Simulation summary

K3InSb2 [Ibam] was studied in r2SCAN with spin–orbit coupling, where its valence-band spin-splitting energy equals 0.00 meV, its linear spin-splitting coefficient for holes equals 0.00 eV Å, its conduction band spin-splitting energy equals 0.00 meV and its spin-splitting strength α in the conduction band equals 0.00 eV Å. Sr8PdBi5 [I-4] was studied in r2SCAN+rVV10, where its plasma frequency equals 1.19 eV, its √⟨v_F²⟩ equals 1.66 ×10⁵ m/s, its ρλ equals 65.0 ×10⁻¹⁶ Ω m², its minimum plasma frequency equals 1.03 eV, its largest principal value of ω<sub>p</sub> equals 1.26 eV and its resistivity × MFP along the best axis equals 60.9 ×10⁻¹⁶ Ω m². Within r2SCAN+rVV10, C<sub>13</sub>H<sub>17</sub>NO<sub>3</sub>S<sub>3</sub> [P-1, no. 2] is found to have a mean Bader atomic volume of carbon of 9.3 Å3, a mean Bader atomic volume of hydrogen of 5.9 Å3, a mean Bader atomic volume of oxygen of 16.5 Å3, a mean Bader atomic volume of nitrogen of 13.3 Å3 and a mean Bader atomic volume of sulfur of 20.4 Å3. Within r2SCAN, Ga<sub>2</sub>Nb<sub>3</sub>C [P4<sub>1</sub>32, no. 213] is found to have a mean Bader atomic volume of niobium of 14.5 Å3, a mean Bader atomic volume of gallium of 16.6 Å3 and a mean Bader atomic volume of carbon of 11.2 Å3. Within r2SCAN+rVV10, CdCs<sub>2</sub>O<sub>2</sub> [C2/m, no. 12] is found to have an average Cs Bader charge of 0.79 e, an average Cd Bader charge of 0.94 e and an average O Bader charge of -1.26 e. Within r2SCAN+U shifted to the HSE06 gap, Mn<sub>2</sub>ZnNa<sub>2</sub>O<sub>6</sub> [C2/m, no. 12] is found to have a refractive index at 589 nm normal to the ab plane of 2.01, a refractive index n<sub>a</sub> at 589 nm of 2.31 and a refractive index along the b axis at 589 nm of 2.31. Within r2SCAN+U, Mn6O5F7 [P1] is found to have an E<sub>form</sub> of -2.44 eV per atom. TcRbCsI<sub>6</sub> [P312, no. 149] was studied in r2SCAN+rVV10, where its E(VB) − E(VB−1) in the spin channel of the valence-band maximum equals 0.00 eV. Sr<sub>3</sub>GeO [Imma, no. 74] was studied in r2SCAN, where its r2SCAN gap without SOC equals 0.42 eV. LaLiNa<sub>2</sub>Cl<sub>6</sub> [R3, no. 146] was studied in r2SCAN+rVV10 shifted to the HSE06 gap, where its index of refraction at 589 nm for light polarized perpendicular to the c-axis equals 1.68 and its index of refraction along c at a wavelength of 589 nm equals 1.67. Within r2SCAN, Ga<sub>2</sub>AuRh<sub>4</sub>Mn [P4/mmm, no. 123] is found to have a plasma frequency of 4.25 eV, a √⟨v_F²⟩ of 4.11 ×10⁵ m/s, a ρλ of 13.7 ×10⁻¹⁶ Ω m², a minimum plasma frequency of 3.79 eV, a largest principal value of ω<sub>p</sub> of 4.46 eV and a resistivity × MFP along the best axis of 12.1 ×10⁻¹⁶ Ω m². Ru<sub>2</sub>NbLa [P4/mmm, no. 123] was studied in r2SCAN, where its Ru 4d orbital occupancy per atom equals 7.3 and its occupied Ru 4d band centre relative to E<sub>F</sub> equals -2.34 eV.